According to PBE0-D3(BJ) on r2SCAN+rVV10 geometries, the reaction Si-Si + HCl → Si-Cl + H-Si of one molecule with one Si-Si bond in hydrogenated amorphous silicon-carbon alloy (a-SiC:H) with 42 at.% H (model composition Si40C44H60) (single representative site, bond length 2.4 Å, nearest neighbors 1 H, 1 C and 2 Si for the attacked Si and 3 C and 1 Si for the leaving Si, whose other bonds lie at 89°, 111° and 119° to the breaking bond) (remark: the glass is a bond-switching model; the highest of 2 saddles) has a calculated E_g (Γ point, TS) of 3.94 eV.
At the PBE0-D3(BJ) on r2SCAN+rVV10 geometries level, the reaction Al-N + HF → Al-F + H-N of one molecule with one Al-N bond in AlN with an amorphous structure (one representative bond of length 1.86 Å between the attacked Al (bound to 4 N) and the departing N (bound to 4 Al, at 84°, 112° and 136° to the bond)) (remark: a learned potential made the glass) shows a calculated E_LUMO − E_HOMO at Γ for the starting cell without the molecule of 4.45 eV.
At the PBE0-D3(BJ) on r2SCAN+rVV10 geometries level, the reaction Zr-O + HF → Zr-F + H-O of one molecule with one Zr-O bond in Zr2Al2O7 with an amorphous structure (for one 2.12 Å bond chosen for a low-energy transition state, attacked Zr bonded to 6 O, leaving O bonded to 2 Al and 1 Zr at 108° and 130° to that bond) (remark: a learned potential made the glass; the molecule falls apart with no barrier; the attacked bond doesn't fully break) shows a calculated Γ-point band gap of the product supercell of 6.19 eV.
At the r2SCAN+rVV10 level, the reaction Si-C + H2 → Si-H + H-C of one molecule with one Si-C bond in hydrogenated a-SiCN containing 39 atom % H (Si36N22C28H54 supercell) (single representative site, bond length 1.85 Å, nearest neighbors 1 H, 1 N and 2 C for the attacked Si and 1 H and 3 Si for the leaving C, whose other bonds lie at 106°, 110° and 116° to the breaking bond) (remark: the glass is a bond-switching model) shows a calculated E_LUMO − E_HOMO at Γ for the starting cell without the molecule of 4.08 eV, a calculated band gap E_g of the simulation cell (Γ point, pre-reactive complex) of 4.08 eV, a calculated E_g (Γ point, TS) of 3.99 eV and a calculated Γ-point band gap of the product supercell of 4.06 eV.
According to r2SCAN+rVV10, the reaction Si-O + H2 → Si-H + H-O of one molecule with one Si-O bond in Si2N2O with an amorphous structure (one typical bond, r = 1.6 Å, θ(Si–O–Si) = 145°, nearest neighbors of attacked Si: 3 O and 1 N, of leaving O: 2 Si) (remark: a learned potential made the glass) has a calculated E_LUMO − E_HOMO at Γ for the starting cell without the molecule of 3.21 eV and a calculated band gap E_g of the simulation cell (Γ point, pre-reactive complex) of 3.25 eV.
At the r2SCAN+rVV10 level, the reaction Si-H + H2O → Si-OH + H2 of one molecule with one Si-H bond in amorphous hydrogenated silicon-rich nitride (SiN:H) with 13 atomic percent hydrogen (simulation cell Si52N56H16) (at one 1.48 Å bond picked as typical, with the attacked Si bonded to 1 H, 2 N and 1 Si, and the leaving H to 1 Si) (remark: the glass is a bond-switching model) shows a calculated E_LUMO − E_HOMO at Γ for the starting cell without the molecule of 2.65 eV, a calculated band gap E_g of the simulation cell (Γ point, pre-reactive complex) of 2.66 eV, a calculated E_g (Γ point, TS) of 2.65 eV and a calculated Γ-point band gap of the product supercell of 2.67 eV.
According to PBE0-D3(BJ) on r2SCAN+rVV10 geometries, the reaction Ga-O + H2 → Ga-H + H-O of one molecule with one Ga-O bond in InGaZnO4 with an amorphous structure (one site selected for a low-lying product, d(Ga–O) = 1.84 Å, attacked Ga with 4 O neighbors, leaving O with 2 Ga and 1 Zn, ∠ at O = 89° and 96° from this bond) (remark: a learned potential made the glass) has a calculated E_LUMO − E_HOMO at Γ for the starting cell without the molecule of 3.24 eV and a calculated band gap E_g of the simulation cell (Γ point, pre-reactive complex) of 3.33 eV.
According to PBE0-D3(BJ) on r2SCAN+rVV10 geometries, the reaction Ga-O + H2O → Ga-OH + H-O of one molecule with one Ga-O bond in Ga2O3 with an amorphous structure (one bond chosen as representative, 1.82 Å long, coordination 4 O at the attacked Ga and 3 Ga at the leaving O, angles to the bond at that O 119° and 133°) (remark: a learned potential made the glass) has a calculated E_LUMO − E_HOMO at Γ for the starting cell without the molecule of 4.38 eV and a calculated band gap E_g of the simulation cell (Γ point, pre-reactive complex) of 4.44 eV.
At the PBE0-D3(BJ) on r2SCAN+rVV10 geometries level, the reaction P-O + HCl → P-Cl + H-O of one molecule with one P-O bond in P-doped amorphous SiO2 (PSG) with eight Si atoms for every P atom (simulation cell Si32P4O74) (at one 1.58 Å bond of the attacked PO4 unit, selected for low transition-state energy, the leaving O bridging 1 P and 1 Si at an angle of 137°) (remark: the glass is a bond-switching model) shows a calculated E_LUMO − E_HOMO at Γ for the starting cell without the molecule of 7.93 eV, a calculated band gap E_g of the simulation cell (Γ point, pre-reactive complex) of 7.30 eV and a calculated Γ-point band gap of the product supercell of 7.97 eV.
According to r2SCAN+rVV10, the reaction Hf-O + H2O → Hf-OH + H-O of one molecule with one Hf-O bond in HfSiO4 with an amorphous structure (one typical bond, r(Hf–O) = 1.98 Å, CN(attacked Hf) = 6 O, CN(leaving O) = 1 Si + 1 Hf, θ at O = 134° relative to the bond) (remark: a learned potential made the glass) has a calculated E_LUMO − E_HOMO at Γ for the starting cell without the molecule of 4.79 eV and a calculated band gap E_g of the simulation cell (Γ point, pre-reactive complex) of 4.86 eV.
At the PBE0-D3(BJ) on r2SCAN+rVV10 geometries level, the reaction Si-N + NH3 → Si-NH2 + H-N of one molecule with one Si-N bond in amorphous Hf2Si2O5N2 (at one 1.72 Å bond picked as typical, with the attacked Si bonded to 2 O and 2 N, and the leaving N to 3 Si at angles of 109° and 128° to the bond) (remark: a learned potential made the glass; the attacked bond doesn't fully break) shows a calculated E_g (Γ point, TS) of 5.09 eV and a calculated Γ-point band gap of the product supercell of 5.07 eV.
At the PBE0-D3(BJ) on r2SCAN+rVV10 geometries level, the reaction Si-C + HF → Si-F + H-C of one molecule with one Si-C bond in bridged organosilica glass (SiCOH) with 25% CH2 and 75% O bridges (simulated as Si32C16O48H32) (scission of a representative 1.86 Å bond, with 2 O and 2 C around the attacked silicon and 2 H and 2 Si around the leaving carbon, whose other bonds lie 108°, 110° and 118° from it) (remark: the glass is a bond-switching model) shows a calculated E_LUMO − E_HOMO at Γ for the starting cell without the molecule of 7.01 eV, a calculated band gap E_g of the simulation cell (Γ point, pre-reactive complex) of 7.04 eV, a calculated E_g (Γ point, TS) of 7.04 eV and a calculated Γ-point band gap of the product supercell of 7.06 eV.
At the PBE0-D3(BJ) on r2SCAN+rVV10 geometries level, the reaction B-C + H2 → B-H + H-C of one molecule with one B-C bond in amorphous SiBCN network in which 8% of the atoms are hydrogen (simulation cell Si28B24N54C8H10) (single site chosen for low TS energy, bond length: 1.72 Å, attacked B coordination: 1 N + 2 C, leaving C coordination: 4 B, angles to the bond at that C: 87°, 109°, 119°) (remark: the glass is a bond-switching model; this glass's gap and easiest reactions may be those of defects) shows a calculated E_LUMO − E_HOMO at Γ for the starting cell without the molecule of 3.82 eV, a calculated band gap E_g of the simulation cell (Γ point, pre-reactive complex) of 3.82 eV, a calculated E_g (Γ point, TS) of 3.81 eV and a calculated Γ-point band gap of the product supercell of 3.76 eV.
According to r2SCAN+rVV10, the reaction Al-O + HCl → Al-Cl + H-O of one molecule with one Al-O bond in Al2O3 with an amorphous structure (at one 1.76 Å bond selected for low product energy, attacked Al coordinated by 4 O, leaving O by 3 Al, Al–O–Al angles of 97° and 128° to the breaking bond) (remark: a learned potential made the glass; the molecule splits at another bond first; the attacked bond doesn't fully break) has a calculated Γ-point band gap of the product supercell of 4.42 eV.
At the PBE0-D3(BJ) on r2SCAN+rVV10 geometries level, the reaction Al-O + H2O → Al-OH + H-O of one molecule with one Al-O bond in Al3O3N with an amorphous structure (at one Al–O bond (1.74 Å) chosen for its low-lying transition state, where the attacked Al has 3 O and 1 N neighbors and the leaving O has 3 Al, at 117° and 126° to the bond) (remark: a learned potential made the glass; the attacked bond doesn't fully break) shows a calculated E_g (Γ point, TS) of 5.72 eV and a calculated Γ-point band gap of the product supercell of 5.68 eV.
According to r2SCAN+rVV10, the reaction Si-N + HCl → Si-Cl + H-N of one molecule with one Si-N bond in amorphous SiOCN network in which 11% of the atoms are hydrogen (simulation cell Si40O40N18C10H14) (one bond of length 1.75 Å, chosen for low product energy, between the attacked Si (bound to 2 O and 2 N) and the departing N (bound to 3 Si, at 125° and 126° to the bond)) (remark: the glass is a bond-switching model; the highest of 2 saddles) has a calculated E_g (Γ point, TS) of 4.47 eV.